Calculated properties

Zn2Ni3B (No. 71) by r²SCAN → calculated band gap 0.00 eV
Gd4C2NF (No. 166) by r²SCAN → V/N 16.7 A^3/atom
AlReGe (No. 129) by r²SCAN → V/N 14.3 A^3/atom
RhPt2 (Pnma) by GGA-PBE → formation enthalpy 0.00 eV/atom
PdMnTl2Cl6 (No. 127) by r2SCAN+U → site magnetic moment (max.) 4.43 μ_B, μ_0M_s 0.00 T, energy of the lowest non-ferromagnetic order relative to the ferromagnetic state -85 meV per magnetic atom
Ba4OTe3 (No. 129) by r²SCAN → V/N 38.4 A^3/atom
Ag2HgCl4 (P21/m) by r²SCAN → crystal density 5.31 g cm⁻³, energy of cohesion 2.30 eV/atom
BeTa4B7 (No. 35) by r²SCAN → crystal density 12.07 g cm⁻³, energy relative to the most stable decomposition products 32 meV/atom, energy of cohesion 7.29 eV/atom, electronic density of states at the Fermi level N(EF) 0.22 per eV per atom
SrAc2S4 (I-42d) by DD-r2SCANH with spin-orbit coupling → DD-r²SCANH direct–fundamental gap difference Eg,dir − Eg 0.00 eV
Ti2MnGeO6 (No. 146) by r2SCAN+U → formation enthalpy -2.56 eV/atom
IrScY2 (No. 14) by GGA-PBE → net magnetization 0.00 Bohr magnetons per atom
OsTa (No. 63) by GGA-PBE → formation enthalpy -0.15 eV/atom
CrCs4S4 (No. 161) by GGA-PBE → V/N 42.4 A^3/atom
Cu2NaS2 (No. 164) by r²SCAN → V/N 17.0 A^3/atom
KSrIr4Si4 (P4/mmm) by r²SCAN → V/N 18.9 A^3/atom
ZnK2I4 (No. 63) by r2SCAN+rVV10 → formation enthalpy -1.21 eV/atom
cubic Laves phase Mn2Zr by GGA-PBE → site magnetic moment (max.) 0.91 μ_B, μ_0M_s 0.41 T, magnitude of the spin polarization at the Fermi level 32 %, energy of the lowest non-ferromagnetic order relative to the ferromagnetic state 9 meV per magnetic atom
SbBrCl2 (No. 62) by r2SCAN+D4 → V/N 30.9 A^3/atom
CaAl2Se4 (Cccm) by r2SCAN+rVV10 → calculated minimum direct band gap 3.59 eV
PH3S (No. 14) by r2SCAN+D4 → net magnetization 0.00 Bohr magnetons per atom
LiScSe2 (C2/m), gap: HSE06, wavelength: 589, thickness: 500 by r2SCAN+D4 with independent particles and HSE06's gap → IPA optical dielectric constant 7.39
Sr2ZnF6 (I4/mmm) by r²SCAN → calculated band gap 5.18 eV
TiLi2Cl6 (No. 148) by r2SCAN+rVV10 → crystal density 2.42 g cm⁻³, energy relative to the most stable decomposition products -5 meV/atom, energy of cohesion 3.78 eV/atom
AlCo2Y2 (No. 71) by r²SCAN → formation enthalpy -0.27 eV/atom